DFT results

Calculations on rhombohedral TaCu3Te3S (R3m) (gap: own, wavelength: 589, thickness: 500) with r²SCAN with independent particles and HSEsol's gap, at 589 nm yield an index of refraction at λ = 589 nm (if hν is below the direct bandgap) of 3.298 and a birefringence at 589 nm (if below the direct band gap) of 0.195. Calculations on thortveitite (Sc2Si2O7) (C2/m) (gap: HSE06, wavelength: 589, thickness: 500) with r²SCAN with independent particles and HSE06's gap, at 589 nm yield an index of refraction at λ = 589 nm (if hν is below the direct bandgap) of 1.776 and a birefringence at 589 nm (if below the direct band gap) of 0.062. With r²SCAN+rVV10 with independent particles and HSE06's gap, at 589 nm, we obtain for orthorhombic Ag2BaSiS4 (I222) (gap: HSE06, wavelength: 589, thickness: 500) an index of refraction at λ = 589 nm (if hν is below the direct bandgap) of 2.51 and a birefringence at 589 nm (if below the direct band gap) of 0.157. With r²SCAN with independent particles and HSE06's gap, at 589 nm, we obtain for monoclinic Sn2La2O7 (P21/c) (gap: HSE06, wavelength: 589, thickness: 500) an index of refraction at λ = 589 nm (if hν is below the direct bandgap) of 2.00 and a birefringence at 589 nm (if below the direct band gap) of 0.043. Calculations on tetragonal MgLiBN2 (I-4m2) (gap: own, wavelength: 589, thickness: 500) with r²SCAN with independent particles and r²SCANh's gap, at 589 nm yield an index of refraction at λ = 589 nm (if hν is below the direct bandgap) of 1.774 and a birefringence at 589 nm (if below the direct band gap) of 0.262. Calculations on orthorhombic ZnK2O2 (Ibam) (gap: HSE06, wavelength: 589, thickness: 500) with r²SCAN with independent particles and HSE06's gap, at 589 nm yield an index of refraction at λ = 589 nm (if hν is below the direct bandgap) of 1.77 and a birefringence at 589 nm (if below the direct band gap) of 0.071. With r²SCAN with independent particles and r²SCANh's gap, at 589 nm, we obtain for rhombohedral InKO2 (R-3m) (gap: own, wavelength: 589, thickness: 500) an index of refraction at λ = 589 nm (if hν is below the direct bandgap) of 1.91 and a birefringence at 589 nm (if below the direct band gap) of 0.081. Calculations on hexagonal La2I3Cl3 (P-6) (gap: HSE06, wavelength: 589, thickness: 500) with r²SCAN with independent particles and HSE06's gap, at 589 nm yield an index of refraction at λ = 589 nm (if hν is below the direct bandgap) of 2.18 and a birefringence at 589 nm (if below the direct band gap) of 0.027. Calculations on sulvanite-type TaCu3Te4 (gap: own, wavelength: 589, thickness: 500) with r²SCAN with independent particles and HSEsol's gap, at 589 nm yield an index of refraction at λ = 589 nm (if hν is below the direct bandgap) of 3.564 and a birefringence at 589 nm (if below the direct band gap) of 0.000. With r²SCAN with independent particles and HSE06's gap, at 589 nm, we obtain for Ba2Si3O8 (P21/c) (gap: HSE06, wavelength: 589, thickness: 500) an index of refraction at λ = 589 nm (if hν is below the direct bandgap) of 1.635 and a birefringence at 589 nm (if below the direct band gap) of 0.022. Calculations on orthorhombic SnZrO4 (Cmmm) (gap: own, wavelength: 589, thickness: 500) with r²SCAN with independent particles and PBE0's gap, at 589 nm yield an index of refraction at λ = 589 nm (if hν is below the direct bandgap) of 1.97 and a birefringence at 589 nm (if below the direct band gap) of 0.114. Calculations on monoclinic MoLu2O6 (C2/c) (gap: HSE06, wavelength: 589, thickness: 500) with r²SCAN with independent particles and HSE06's gap, at 589 nm yield an index of refraction at λ = 589 nm (if hν is below the direct bandgap) of 2.24 and a birefringence at 589 nm (if below the direct band gap) of 0.127. With r²SCAN+rVV10 with independent particles and HSE06's gap, at 589 nm, we obtain for Cs2ReCl6 (Fm-3m) (gap: HSE06, wavelength: 589, thickness: 500) an index of refraction at λ = 589 nm (if hν is below the direct bandgap) of 1.88 and a birefringence at 589 nm (if below the direct band gap) of 0.008. Calculations on rhombohedral CuBiP2Se6 (R-3) (gap: HSE06, wavelength: 589, thickness: 500) with r²SCAN+rVV10 with independent particles and HSE06's gap, at 589 nm yield an index of refraction at λ = 589 nm (if hν is below the direct bandgap) of 3.563 and a birefringence at 589 nm (if below the direct band gap) of 0.697. Calculations on Ag2Ta4O11 (R-3c) (gap: own, wavelength: 589, thickness: 500) with r²SCAN with independent particles and r²SCANh's gap, at 589 nm yield an index of refraction at λ = 589 nm (if hν is below the direct bandgap) of 2.31 and a birefringence at 589 nm (if below the direct band gap) of 0.107. Calculations on BiAl(BO3)2 (C2) (gap: HSE06, wavelength: 589, thickness: 500) with r²SCAN with independent particles and HSE06's gap, at 589 nm yield an index of refraction at λ = 589 nm (if hν is below the direct bandgap) of 1.706 and a birefringence at 589 nm (if below the direct band gap) of 0.103. Calculations on tetragonal HfBa2O4 (I4/mmm) (gap: HSE06, wavelength: 589, thickness: 500) with r²SCAN with independent particles and HSE06's gap, at 589 nm yield an index of refraction at λ = 589 nm (if hν is below the direct bandgap) of 2.001 and a birefringence at 589 nm (if below the direct band gap) of 0.041. Calculations on ZnMoO4 (P2/c) (gap: own, wavelength: 589, thickness: 500) with r²SCAN with independent particles and r²SCANh's gap, at 589 nm yield an index of refraction at λ = 589 nm (if hν is below the direct bandgap) of 2.50 and a birefringence at 589 nm (if below the direct band gap) of 0.236. Calculations on La3YO6 (Ia-3) (gap: HSE06, wavelength: 589, thickness: 500) with r²SCAN with independent particles and HSE06's gap, at 589 nm yield an index of refraction at λ = 589 nm (if hν is below the direct bandgap) of 1.971 and a birefringence at 589 nm (if below the direct band gap) of 0.000. With r²SCAN+U with independent particles and HSE06's gap, at 589 nm, we obtain for fingerite (V6Cu11O26) (gap: HSE06, wavelength: 589, thickness: 500) an index of refraction at λ = 589 nm (if hν is below the direct bandgap) of 2.28 and a birefringence at 589 nm (if below the direct band gap) of 0.148. Calculations on ilmenite TiMgO3 (gap: HSE06, wavelength: 589, thickness: 500) with r²SCAN with independent particles and HSE06's gap, at 589 nm yield an index of refraction at λ = 589 nm (if hν is below the direct bandgap) of 2.09 and a birefringence at 589 nm (if below the direct band gap) of 0.180. Calculations on orthorhombic SiS2 (Fdd2) (gap: HSE06, wavelength: 589, thickness: 500) with r²SCAN with independent particles and HSE06's gap, at 589 nm yield an index of refraction at λ = 589 nm (if hν is below the direct bandgap) of 2.27 and a birefringence at 589 nm (if below the direct band gap) of 0.067. Calculations on triclinic V4ZnCu3O14 (P1) (gap: HSE06, wavelength: 589, thickness: 500) with r²SCAN+U with independent particles and HSE06's gap, at 589 nm yield an index of refraction at λ = 589 nm (if hν is below the direct bandgap) of 2.13 and a birefringence at 589 nm (if below the direct band gap) of 0.207. With r²SCAN with independent particles and HSE06's gap, at 589 nm, we obtain for NaTaN2 (R-3m) (gap: HSE06, wavelength: 589, thickness: 500) an index of refraction at λ = 589 nm (if hν is below the direct bandgap) of 2.945 and a birefringence at 589 nm (if below the direct band gap) of 0.754. Calculations on monoclinic V2Rb4O7 (C2/m) (gap: own, wavelength: 589, thickness: 300) with r²SCAN+U with independent particles and r²SCAN+U's gap, at 589 nm yield an index of refraction at λ = 589 nm (if hν is below the direct bandgap) of 1.89 and a birefringence at 589 nm (if below the direct band gap) of 0.120. Calculations on trigonal BaCo2P2O8 (P-3) (gap: own, wavelength: 589, thickness: 500) with r²SCAN+U with independent particles and r²SCAN+U's gap, at 589 nm yield an index of refraction at λ = 589 nm (if hν is below the direct bandgap) of 1.682 and a birefringence at 589 nm (if below the direct band gap) of 0.016. Calculations on tetragonal Ga2Se5 (I4/m) (gap: HSE06, wavelength: 589, thickness: 500) with r²SCAN+rVV10 with independent particles and HSE06's gap, at 589 nm yield an index of refraction at λ = 589 nm (if hν is below the direct bandgap) of 3.76 and a birefringence at 589 nm (if below the direct band gap) of 1.219. With r²SCAN with independent particles and G0W0's gap, at 589 nm, we obtain for β-MoMgO4 (gap: G0W0, wavelength: 589, thickness: 500) an index of refraction at λ = 589 nm (if hν is below the direct bandgap) of 1.85 and a birefringence at 589 nm (if below the direct band gap) of 0.028. Calculations on tetragonal CaNa2P4O12 (P4/nbm) (gap: HSE06, wavelength: 589, thickness: 500) with r²SCAN with independent particles and HSE06's gap, at 589 nm yield an index of refraction at λ = 589 nm (if hν is below the direct bandgap) of 1.58 and a birefringence at 589 nm (if below the direct band gap) of 0.015. Calculations on tetragonal double perovskite TaHoBa2O6 (gap: HSE06, wavelength: 589, thickness: 500) with r²SCAN with independent particles and HSE06's gap, at 589 nm (remark: 4f levels left out) yield an index of refraction at λ = 589 nm (if hν is below the direct bandgap) of 2.05 and a birefringence at 589 nm (if below the direct band gap) of 0.005. Calculations on Cs2ZrO3 (Cmcm) (gap: HSE06, wavelength: 589, thickness: 500) with r²SCAN with independent particles and HSE06's gap, at 589 nm yield an index of refraction at λ = 589 nm (if hν is below the direct bandgap) of 1.849 and a birefringence at 589 nm (if below the direct band gap) of 0.057. Calculations on monoclinic WHg2O4 (C2/c) (gap: G0W0, wavelength: 589, thickness: 500) with r²SCAN with independent particles and G0W0's gap, at 589 nm yield an index of refraction at λ = 589 nm (if hν is below the direct bandgap) of 2.38 and a birefringence at 589 nm (if below the direct band gap) of 0.467.